Computed values

Pd (001) deposited on Zr-terminated CaZrO3 (010) by r2SCAN+rVV10 with HSE06 band edges => Ec − EF at the interface 3.03 eV
TiN (001) deposited on β-silicon nitride-structured Si3N4 (10−10) by r2SCAN+rVV10 with HSE06 band edges => Ec − EF at the interface 3.33 eV
crystalline W3Al on amorphous Al2O3 with 2 O/nm² between them by DFT-r2SCAN (remark: a learned potential made the glass; this method failed its lab check) => Φm,eff 4.408 eV
MgMoN2 (10-14) with a TiSb2 (110) overlayer by r2SCAN+rVV10 => shortest distance across the interface 1.96 Å, interfacial dipole 0.86 eV
Im-3m Nb(100) on Aea2 Si2CN4(100) by r2SCAN+rVV10 (remark: this method failed a lab check: work of separation) => work of separation W_sep 2.49 J/m2
Sb in place of Ge at the interface of NiGe(010) on Ge(001), 1.55×10¹⁴ per cm² by DFT-HSE06 (remark: a lone dopant may differ; an idealized interface; the same calculation in r2SCAN failed its lab check) => energy with respect to the main interfacial site when replacing Ge in the germanium interior 0.99 eV, E(Ge site, 3rd atomic layer of Ge) − E(main interface site) 0.26 eV, energy for Ge-site substitution in the second atomic layer of Ge with respect to the main interfacial site 0.12 eV, relative energy E_rel on a lattice site in the 1st atomic plane of Ge (main interface site taken as zero) 0.00 eV, ΔE (substituting for Ge in bulk NiGe, relative to the main interface site) 0.40 eV
Ta3I7 (001) with an InSb (100) overlayer by r2SCAN+rVV10 => work of separation W_sep 0.20 J/m2, shortest distance across the interface 3.00 Å, interfacial dipole -0.08 eV
Ba2HfS4 (001) with an YB4 (001) overlayer by r2SCAN+rVV10 (remark: this method failed a lab check: work of separation) => work of separation W_sep 1.98 J/m2
Sr2Nb5O9 (001) contact to Si2N2O (010) by r2SCAN+rVV10 with HSE06 band edges (remark: this method failed a lab check: a barrier's change between two metals on one substrate) => Ec − EF at the interface 2.56 eV, EF − Ev at the interface 4.09 eV
BaWO4 (101) with a rhombohedral Ga2O3 (01-12) overlayer by r2SCAN+rVV10 => work of separation W_sep 0.82 J/m2, shortest distance across the interface 2.00 Å, interfacial dipole 2.49 eV
R-3m Sb(0001) on Fm-3m GeTe(111) by r2SCAN+rVV10 (remark: this method failed a lab check: work of separation) => work of separation W_sep 0.58 J/m2
Sc2S3 (001) with a Pr (0001) overlayer by r2SCAN+rVV10 => shortest distance across the interface 2.73 Å, interfacial dipole -0.88 eV